formula & system & theory & remark & E(initial) − E(neutral DB) − E(H$_{2}$, gas) − E(hole at GaAs VBM) [eV] & saddle-point energy referenced to the lone neutral dangling bond, a free H$_{2}$ molecule and a hole at the GaAs VBM [eV] & product-state energy referenced to the neutral dangling bond alone, gaseous H$_{2}$ and a hole at the valence band edge of GaAs [eV] \\
\hline
a Ga dangling bond (backed by three As) near the interface of HfO2 on GaAs(110) & 1.0 Å into the GaAs from interface 1, the upper (110) face of GaAs against HfO2, total charge +1, reaction: Ga-H + H in a bond of the channel → bare Ga + H2 & HSE06 & one path at one site in one model; the bonds that change differ from those named; not checked against measurements & -0.67 & -0.11 & -0.89 \\